Computed values

Compound & Method & Remark & Result \\
\hline
the reaction Ru(OH)* + H* → Ru* + H2O* on Al-terminated RuAl(100) & harmonic transition-state theory on optB88-vdW//rev-vdW-DF2 & the same calculation in rev-vdW-DF2 missed its lab check on barriers; a lower path, on which other bonds change too, may exist & log10(k_f/s⁻¹) at 200 °C, per site at unit coverages -1.8; log10(k_f/s⁻¹) at 300 °C, per site at unit coverages 0.6; log10(k_f/s⁻¹) at 400 °C, per site at unit coverages 2.3; log10 k_b (s⁻¹ per site, unit coverages) at 300 °C 7.5 \\
elementary step CH3C* → CH2C* + H* on the N-terminated (10-11) surface of ε-phase TaN & harmonic transition-state theory on rev-vdW-DF2 & this method missed its lab check on barriers; the barrier may be too low, as DFT didn't follow the whole path; the saddle is mainly another motion than the bond's breaking & log₁₀ of the forward rate constant k_f (s⁻¹) at 200 °C 4.9; log₁₀ of the forward rate constant k_f (s⁻¹) at 300 °C 6.2; log₁₀ of the forward rate constant k_f (s⁻¹) at 400 °C 7.2; log10 k_b (s⁻¹ per site, unit coverages) at 300 °C 2.5 \\
CCF* dissociation into CF* and C* on Ir(111) & harmonic transition-state theory on optB88-vdW//rev-vdW-DF2 & the same calculation in rev-vdW-DF2 missed its lab check on barriers; the saddle has no imaginary mode on a rigid slab; DFT didn't follow the whole path & log₁₀ of the forward rate constant k_f (s⁻¹) at 200 °C 6.9; log₁₀ of the forward rate constant k_f (s⁻¹) at 300 °C 7.9; log₁₀ of the forward rate constant k_f (s⁻¹) at 400 °C 8.6; log10 k_b (s⁻¹ per site, unit coverages) at 300 °C -0.5 \\
the reaction CH2CH(CH)O* + O* → CH2CH(C)O* + OH* on Mo(321) & harmonic transition-state theory on r²SCAN+rVV10//rev-vdW-DF2 & the same calculation in rev-vdW-DF2 missed its lab check on barriers & log10(k_f/s⁻¹) at 200 °C, per site at unit coverages -1.0; log10(k_f/s⁻¹) at 300 °C, per site at unit coverages 1.6; log10(k_f/s⁻¹) at 400 °C, per site at unit coverages 3.4; log10 k_b (s⁻¹ per site, unit coverages) at 300 °C 1.2 \\